DFT results

[TASK on r²SCAN geometries] SiGe (F-43m) with V on 6.25% of the Ge sites (1.5×10²¹ cm⁻³), ordered alloy, periodic array of neutral dopants, at the undoped r2SCAN lattice, no spin-orbit coupling (remark: not checked against measurements; the conduction band edge is ill-defined): shift of the lowest majority-spin component of the split CBM relative to the undoped CBM = -1.778 eV, spectral weight carried by the lowest component of the split majority-spin conduction band edge = 8 %, majority-spin energy shift due to doping of the second-lowest-lying level of the split conduction band bottom = 0.009 eV, majority-spin spectral weight of the second-lowest split conduction-band-edge level = 23 %, change on doping of the energy of the third-lowest level split off the conduction band edge, majority-spin channel = 0.411 eV, SW of the third-lowest conduction-band-edge sublevel, majority spin = 60 %
[r2SCAN meta-GGA] BP (F-43m) with C on 1.56% of the B sites (6.7×10²⁰ cm⁻³), periodic array of neutral dopants, at the undoped r2SCAN lattice, no spin-orbit coupling (remark: not checked against measurements): dopant-induced shift of the lowest CBM sublevel = -0.096 eV, spectral weight of the lowest sublevel of the split CBM = 84 %, E(2nd-lowest split CBM level, doped) − E_CBM(undoped) = 0.064 eV, spectral weight of the second-lowest sublevel of the split CBM = 11 %